Simulation summary

Q: What does AFQMC on cohesion (with the RPA's size correction) give for MgSiAsP [Cc]?
A: The E<sub>coh</sub> (AFQMC) is 3.65 eV per atom and the fraction of the cohesive energy due to electron correlation is 44 %.

Task: estimate the AFQMC on cohesion (with the RPA's size correction) result for AgGa3As2Se2 [P-4m2].
Answer: E<sub>coh</sub> (AFQMC) 3.334 eV per atom and fraction of the cohesive energy due to electron correlation 46 %

Q: What does AFQMC on cohesion (with the RPA's size correction) give for AlScMgO<sub>4</sub> [R3m]?
A: The E<sub>coh</sub> (AFQMC) is 6.283 eV per atom and the fraction of the cohesive energy due to electron correlation is 29 %.

Task: estimate the AFQMC on cohesion (with the RPA's size correction) result for chalcopyrite BeSnAs2 [I-42d].
Answer: E<sub>coh</sub> (AFQMC) 3.48 eV per atom and fraction of the cohesive energy due to electron correlation 47.4 %

Q: What does AFQMC on cohesion (with the RPA's size correction) give for CdAg<sub>2</sub>Br<sub>4</sub> [I-42m]?
A: The E<sub>coh</sub> (AFQMC) is 2.48 eV per atom and the fraction of the cohesive energy due to electron correlation is 37.9 %.

Q: What does AFQMC on cohesion (with the RPA's size correction) give for barium zinc oxide [P3<sub>1</sub>21]?
A: The E<sub>coh</sub> (AFQMC) is 4.466 eV per atom and the fraction of the cohesive energy due to electron correlation is 40 %.

Q: What does AFQMC on cohesion (with the RPA's size correction) give for Ba2OTe [P4/nmm]?
A: The E<sub>coh</sub> (AFQMC) is 4.661 eV per atom and the fraction of the cohesive energy due to electron correlation is 34 %.

Task: estimate the AFQMC on cohesion (with the RPA's size correction) result for Ruddlesden-Popper Ba2PbO4 [I4/mmm].
Answer: E<sub>coh</sub> (AFQMC) 4.871 eV per atom and fraction of the cohesive energy due to electron correlation 45 %

Task: estimate the AFQMC on cohesion (with the RPA's size correction) result for HgAs<sub>2</sub>O<sub>6</sub> [P-31m].
Answer: E<sub>coh</sub> (AFQMC) 3.785 eV per atom and fraction of the cohesive energy due to electron correlation 61 %

Task: estimate the AFQMC on cohesion (with the RPA's size correction) result for alpha-trilithium nitride.
Answer: E<sub>coh</sub> (AFQMC) 2.88 eV per atom and fraction of the cohesive energy due to electron correlation 48 %

Task: estimate the AFQMC on cohesion (with the RPA's size correction) result for CaGeN<sub>2</sub> [I-42d].
Answer: E<sub>coh</sub> (AFQMC) 4.66 eV per atom and fraction of the cohesive energy due to electron correlation 47 %

Q: What does AFQMC on cohesion (with the RPA's size correction) give for BeCaO<sub>2</sub> [I-42d]?
A: The E<sub>coh</sub> (AFQMC) is 5.651 eV per atom and the fraction of the cohesive energy due to electron correlation is 29 %.

Task: estimate the AFQMC on cohesion (with the RPA's size correction) result for AlSrSiN<sub>3</sub> [P2<sub>1</sub>].
Answer: E<sub>coh</sub> (AFQMC) 5.552 eV per atom and fraction of the cohesive energy due to electron correlation 38 %

Q: What does AFQMC on cohesion (with the RPA's size correction) give for Al<sub>2</sub>CaSe<sub>2</sub>S<sub>2</sub> [Ama2]?
A: The E<sub>coh</sub> (AFQMC) is 4.442 eV per atom and the fraction of the cohesive energy due to electron correlation is 32 %.

Task: estimate the AFQMC on cohesion (with the RPA's size correction) result for AuBaO<sub>2</sub> [C2/m].
Answer: E<sub>coh</sub> (AFQMC) 4.33 eV per atom and fraction of the cohesive energy due to electron correlation 52.7 %

Q: What does AFQMC on cohesion (with the RPA's size correction) give for Ca2InSbO6 [R3]?
A: The E<sub>coh</sub> (AFQMC) is 4.963 eV per atom and the fraction of the cohesive energy due to electron correlation is 41 %.